nickel monoaluminide, (110) thin film, roughly 10 Å in thickness, outermost Al sites occupied by Sn
functional: PBEsol
work function Φ: 4.3 eV

(100) monoclinic Ge<sub>2</sub>NbSi<sub>2</sub>W surface (C2/m, No. 12), slab thickness = 4.1 Å
functional: PBEsol
work function Φ: 4.4 eV

trigonal Te (P3221), (10-11) surface, 8.4 Å film
functional: PW91
work function Φ: 4.7 eV
measured: Te (A8, P3121): work function = 4.76 eV (photoelectric)

(100) orthorhombic titanium vanadium oxide TiVO<sub>4</sub> surface (Cmmm, No. 65), slab thickness = 13.0 Å
functional: PBE
work function Φ: 5.7 eV

trigonal AsClMgZn (P3m1, No. 156), 2D sheet, N = 3 layers
functional: r²SCAN+D3(BJ)
remark: doubtful
work function Φ: 2.3 eV

LuReNiAl (F-43m), (110) surface, 8.9 Å film
functional: PBE+rVV10L
work function Φ: 3.3 eV

TaSnTe4 (P2/m), sheet, 1 layer
functional: LDA
work function Φ: 5.3 eV

trigonal HfSTe (P3m1, No. 156), 2D sheet, N = 5 layers
functional: LDA
work function Φ: 5.1 eV